First-principles data

When a sheet of Sb2Te3 in P-3m1 (3 layers) is calculated with DFT-LDA, the computed smallest direct gap is 0.404 eV.
When the (0 1 0) surface of intermetallic Ba2ZnSn in P21/m (14.4 Å film) is calculated with HSE (remark: doubtful: the gap is so narrow that the bands may be crossed or inverted), the computed smallest direct gap is 0.133 eV.
When Rb3RhH6 in Fm-3m is calculated with r2SCAN+rVV10, the computed smallest direct gap is 3.347 eV.
We ran HSE on the (110) surface of MgZrNi2Bi2 in I-42d (4.4 Å film) and found that its computed smallest direct gap is 0.730 eV.
We ran HSE on the (11-20) surface of Ca2AsI in R-3m (6.5 Å film) and found that its computed smallest direct gap is 1.368 eV.
We ran HISS on the (010) surface of Zn5SSe2Te2 in Cm (6.1 Å film) and found that its computed smallest direct gap is 3.207 eV.
When the (1 1 0) surface of antifluorite Mg2C (11.5 Å film) is calculated with HISS, the computed smallest direct gap is 1.496 eV.
When MgCd2SSe2 in P3m1 is calculated with HISS+SOC, the computed smallest direct gap is 2.193 eV and the hole mass (harmonic mean over directions) is 0.485 m_e.
When the (1 1 0) surface of KTlSe3 (potassium thallium selenide) in Cmc21 (12.0 Å film) is calculated with HISS+SOC, the computed smallest direct gap is 1.900 eV.
We ran GGA-PBEsol on MgCu2SiSe4 in I-42m and found that its computed smallest direct gap is 0.784 eV.
We ran GGA-PBEsol on the (0 0 1) surface of ordered Mg0.5Hg0.5O in C2/c (10.7 Å film) and found that its computed smallest direct gap is 2.312 eV.
We ran HSE on the (010) surface of Be2HgZnSe4 in Cm (5.8 Å film) and found that its computed smallest direct gap is 2.727 eV.
When the (0 1 0) surface of ordered Sn0.5Ge0.5Se0.5Te0.5 in Cc (8.4 Å film) is calculated with HSE, the computed smallest direct gap is 1.030 eV.
When a (100)-cut slab of ordered Mg0.25Zn0.75O (about 11 Å thick, with Cd for the outermost Zn) is calculated with GGA-PBEsol, the computed smallest direct gap is 0.994 eV.
When CaBi2O4 in Fdd2 is calculated with HSE, the computed smallest direct gap is 2.255 eV.
We ran HSE on SrPtO3 (strontium platinum oxide) in Cmcm and found that its computed smallest direct gap is 2.800 eV.